First-principles data

[HSE] monoclinic ordered Cs1.5K0.5AgSb [Pm]: computed largest energy gap near the Fermi level = 1.636 eV, computed highest occupied to lowest unoccupied eigenvalue gap = 1.636 eV
[GGA-PBEsol] trigonal Fe-Co compound Fe4Co (10-10) surface [P-3m1], 8.4 Å film (remark: doubtful): mean density of states in a window of roughly ±0.2 eV centred on EF = 1.396 states/eV per atom, spin polarisation near the Fermi level = 0.58 %, highest spin moment of any atom = 2.304 μ_B
[GGA-PBEsol] FeNiSnO4 [Imma], neutral Ni-on-Sn antisite, 28-atom cell (remark: doubtful: the run may have ended in a false, metastable or unconverged electronic or spin state): net spin magnetization integrated over the cell = 12.04 μ_B
[SCAN+rVV10] CsCdAs, (100) film, about 9 Å thick (on the ordered crystal's own axes), with Bi for the outermost As: ionisation energy = 2.86 eV
[GGA-PBEsol] rhombohedral rubidium thallium iodide (RbTlI2) [R-3m], (10-10)-oriented surface, 4.3 Å film: ionisation energy = 5.32 eV
[r²SCAN] monoclinic La3NPBi (010) surface [P2_1/m], 6.5 Å film: ionisation energy = 2.28 eV
[HSE] SrGa4O7 [C2/c], Hg substituting for Ga (site 1 of 2), 1 in 8 (remark: doubtful: it includes the strain energy of another functional's geometry): substitutional energy = 6.41 eV
[r²SCAN] Fe4PtNi3 [R3m], (11-20) surface, 3.8 Å film (remark: doubtful: the cells may differ in a second way, such as a distortion that only some of them made, so their differences needn't come from the stated change): highest spin moment of any atom = 3.279 μ_B